Computed values

Q: What does r²SCAN give for a Zn atom (bonded to 4 O; 2.59 Å from the defect) at interstitial H (charge -1; as H on metal; nearest metals Zn at 1.6 Å, Zn at 1.7 Å, Zn at 2.0 Å, Zn at 2.6 Å and Zn at 3.4 Å) in amorphous In-Zn-O with In:Zn = 1:3 (remark: such values missed their lab check; a learned potential made the glass; usually not the lowest form at this charge)?
A: The C_Q (e²qQ/h) of ⁶⁷Zn is -20.1 MHz and the electric field gradient asymmetry parameter is 0.64.

Q: What does HSE06 on r2SCAN geometries give for a Zn atom (bonded to 4 O; 2.85 Å from the defect) at an O vacancy holding one H (charge +1; as H on metal; the missing O was bonded to 1 In, 1 Ga and 2 Zn; nearest metals Zn at 1.9 Å, Zn at 2.0 Å, Ga at 2.4 Å, In at 2.4 Å and Zn at 2.9 Å) in amorphous In-Ga-Zn-O (In:Ga:Zn = 1:3:6) (remark: such values missed their lab check; a learned potential made the glass)?
A: The C_Q (e²qQ/h) of ⁶⁷Zn is 30.4 MHz.

Task: estimate the LAK on r2SCAN geometries result for a Zn atom (bonded to 4 O; 3.07 Å from the defect) at an O vacancy (charge 0; the missing O was bonded to 2 Ga and 1 Zn; nearest metals Zn at 1.5 Å, Ga at 1.8 Å, Ga at 2.1 Å, Zn at 3.1 Å and Zn at 3.3 Å) in amorphous In-Ga-Zn-O (In:Ga:Zn = 1:1:2) (remark: such values missed their lab check; a learned potential made the glass; includes a lasting rearrangement of the glass).
Answer: C_Q (e²qQ/h) of ⁶⁷Zn -17.3 MHz

Task: estimate the r²SCAN result for a Zn atom (bonded to 4 O; to 5 O without the defect; 2.44 Å from the defect) at an O vacancy (charge 0; the missing O was bonded to 2 In and 2 Zn; nearest metals In at 1.7 Å, Zn at 2.1 Å, Zn at 2.4 Å, In at 2.6 Å and Zn at 3.2 Å) in amorphous In-Zn oxide (In:Zn = 1:2) (remark: such values missed their lab check; a learned potential made the glass; it may ionize in a larger cell).
Answer: C_Q (e²qQ/h) of ⁶⁷Zn 23.8 MHz and electric field gradient asymmetry parameter 0.35

Q: What does LAK on r2SCAN geometries give for a Zn atom (bonded to 3 O; to 4 O without the defect; 1.72 Å from the defect) at an O vacancy (charge 0; the missing O was bonded to 1 In, 1 Ga and 1 Zn; nearest metals Ga at 1.7 Å, Zn at 1.7 Å, In at 2.9 Å, Ga at 3.1 Å and Ga at 3.2 Å) in amorphous In-Ga-Zn-O (In:Ga:Zn = 1:2:1) (remark: such values missed their lab check; a learned potential made the glass; includes a lasting rearrangement of the glass)?
A: The C_Q (e²qQ/h) of ⁶⁷Zn is 11.4 MHz.

Task: estimate the LAK on r2SCAN geometries result for a Zn atom (bonded to 4 O; 3.42 Å from the defect) at interstitial H (charge -1; as H on metal; nearest metals Zn at 1.6 Å, In at 2.0 Å, Zn at 2.4 Å, Zn at 2.7 Å and Zn at 3.1 Å) in amorphous In-Zn-O with In:Zn = 1:1 (remark: such values missed their lab check; a learned potential made the glass; usually not the lowest form at this charge; includes a lasting rearrangement of the glass; the sign means little, as η is near 1).
Answer: C_Q (e²qQ/h) of ⁶⁷Zn -14.5 MHz

Task: estimate the r2SCAN with semicore states result for a Zn atom (bonded to 5 O at 1.98 to 2.30 Å) in amorphous In-Ga-Zn-O (In:Ga:Zn = 3:2:1) (defect-free, melt-quenched sample 5) (remark: such values missed their lab check; a learned potential made the glass).
Answer: C_Q (e²qQ/h) of ⁶⁷Zn 19.0 MHz

Task: estimate the r²SCAN result for a Zn atom (bonded to 4 O; to 5 O without the defect; 2.95 Å from the defect) at interstitial H (charge -1; as H on metal; nearest metals Zn at 1.7 Å, In at 1.9 Å, In at 2.8 Å, Zn at 2.8 Å and Zn at 2.9 Å) in amorphous In-Zn oxide (In:Zn = 1:5) (remark: such values missed their lab check; a learned potential made the glass; usually not the lowest form at this charge).
Answer: C_Q (e²qQ/h) of ⁶⁷Zn 18.4 MHz and electric field gradient asymmetry parameter 0.44

Task: estimate the r²SCAN result for a Zn atom (neighbours O at 1.84, 1.91 and 1.92 Å; nearest metal Zn at 2.98 Å; 2.73 Å from the defect) at interstitial H (charge +1; as a hydroxyl; nearest metals Zn at 2.4 Å, In at 2.5 Å, Zn at 2.5 Å, In at 2.6 Å and Zn at 2.7 Å) in amorphous In-Ga-Zn-O (In:Ga:Zn = 1:1:4) (remark: such values missed their lab check; a learned potential made the glass; includes a lasting rearrangement of the glass).
Answer: C_Q (e²qQ/h) of ⁶⁷Zn 49.8 MHz and electric field gradient asymmetry parameter 0.63

Task: estimate the r2SCAN with semicore states result for a Zn atom (bonded to 4 O at 1.96 to 2.01 Å) in amorphous Ga-Zn oxide (Ga:Zn = 1:1) (defect-free, quenched sample 7) (remark: such values missed their lab check; a learned potential made the glass).
Answer: C_Q (e²qQ/h) of ⁶⁷Zn -8.0 MHz

Q: What does r2SCAN with semicore states give for a Zn atom (bonded to 4 O at 1.93 to 2.05 Å) in amorphous Ga-Zn oxide (Ga:Zn = 2:1) (defect-free, quenched sample 4) (remark: such values missed their lab check; a learned potential made the glass)?
A: The C_Q (e²qQ/h) of ⁶⁷Zn is 17.4 MHz.

Q: What does LAK on r2SCAN geometries give for a Zn atom (neighbours O at 1.94 and 2.01 Å; H at 1.61 Å; nearest metal Ga at 2.76 Å; 1.61 Å from the defect) at an O vacancy with one H 2.2 Å away (charge -1; as H on metal; the missing O was bonded to 1 Ga and 2 Zn; the metals nearest to the vacant site are Zn at 1.6 Å, Ga at 1.7 Å, Zn at 1.7 Å, Zn at 2.7 Å and Zn at 3.3 Å) in InGaZnO4 (amorphous) (remark: such values missed their lab check; a learned potential made the glass; it may ionize in a larger cell; metals trap two of the electrons, and in HSE06 such forms are almost never as stable as charge +1)?
A: The C_Q (e²qQ/h) of ⁶⁷Zn is 23.1 MHz and the electric field gradient asymmetry parameter is 0.80.

Q: What does HSE06 on r2SCAN geometries give for a Zn atom (with a share of the trapped electrons; neighbours O at 1.90, 1.94 and 2.19 Å; nearest metal In at 2.72 Å; 1.76 Å from the defect) at an O vacancy with one H 3.8 Å away (charge -1; as H on metal; the missing O was bonded to 3 In and 1 Zn; the metals nearest to the vacant site are Zn at 1.8 Å, In at 1.8 Å, In at 2.2 Å, Zn at 2.9 Å and In at 3.2 Å) in amorphous In-Zn-O with In:Zn = 2:1 (remark: such values missed their lab check; a learned potential made the glass; it may ionize in a larger cell; metals trap two of the electrons, and in HSE06 such forms are almost never as stable as charge +1)?
A: The C_Q (e²qQ/h) of ⁶⁷Zn is 27.2 MHz and the electric field gradient asymmetry parameter is 0.61.

Task: estimate the r²SCAN result for a Zn atom (bonded to 4 O; 2.31 Å from the defect) at an O vacancy holding two H (charge 0; as two H on metals; the missing O was bonded to 3 In; nearest metals In at 2.1 Å, In at 2.2 Å, In at 2.2 Å, In at 3.0 Å and In at 3.4 Å) in amorphous In-Ga-Zn-O (In:Ga:Zn = 4:1:1) (remark: such values missed their lab check; a learned potential made the glass).
Answer: C_Q (e²qQ/h) of ⁶⁷Zn 23.0 MHz and electric field gradient asymmetry parameter 0.49

Task: estimate the r2SCAN with semicore states result for a Zn atom (bonded to 4 O at 1.96 to 2.00 Å) in amorphous Ga-Zn-O with Ga:Zn = 1:2 (defect-free, melt-quenched sample 6) (remark: such values missed their lab check; a learned potential made the glass).
Answer: C_Q (e²qQ/h) of ⁶⁷Zn -11.6 MHz

Task: estimate the r2SCAN with semicore states result for a Zn atom (bonded to 4 O at 1.91 to 2.16 Å) (the lower in coupling of 2 such) in amorphous Ga-Zn oxide (Ga:Zn = 1:5) (defect-free, quenched sample 6) (remark: such values missed their lab check; a learned potential made the glass).
Answer: C_Q (e²qQ/h) of ⁶⁷Zn -33.3 MHz